{"formula": "GaB3NPAs2", "sg": "No. 8", "xc": "LAK", "hole mass (harmonic mean over directions) [m_e]": 0.283, "median energy of the optical transitions [eV]": 5.882}
{"formula": "NbMo3Se5Te3", "sg": "P3m1", "xc": "SCAN", "density of states within about 0.4 eV of the Fermi level [states/eV per atom]": 0.176, "spin polarisation near the Fermi level [%]": -7.50, "largest spin moment on one atom [μB]": 0.640}
{"formula": "Ba2ZnAl", "sg": "No. 44", "case": "(100)-plane biaxial strain: -2.25%", "xc": "HSE06 hybrid DFT", "calculated band gap [eV]": 0.00}
{"formula": "C10H4N2S2", "sg": "No. 2", "case": "at 4 gigapascals", "xc": "GLLB-SC", "mean electron mass [m_e]": 1.91}
{"formula": "ordered ScAs0.5Sb0.5", "sg": "No. 166", "xc": "MACE-MPA-0 (machine-learned potential)", "elastic Debye temperature [K]": 339.3}
{"formula": "Si2H4O2SSe", "sg": "No. 7", "case": "at 2 gigapascals", "xc": "DD-RSH-CAM", "calculated band gap [eV]": 5.47}
{"formula": "Ga2SeTe2", "sg": "No. 166", "xc": "rVV10", "energy of formation [eV/atom]": -0.20}
{"formula": "Al2Se3S2", "sg": "No. 8", "case": "+2% uniaxial deformation along [010]", "xc": "optB88-vdW", "mean electron mass [m_e]": 0.62}
{"formula": "CdH2F4", "sg": "No. 70", "xc": "DFT-LDA", "remark": "doubtful", "hole mass (harmonic mean over directions) [m_e]": 6.403}
{"formula": "Bi3GaS3Te3", "sg": "Pm", "xc": "r²SCAN+rVV10", "energy of formation [eV/atom]": -0.37}
{"formula": "Ag2CuIn2", "sg": "No. 139", "xc": "SevenNet-0 (machine-learned potential)", "energy of formation [eV/atom]": 0.03}
{"formula": "V4CoSe8", "sg": "C2/m", "xc": "HISS", "calculated band gap [eV]": 0.00}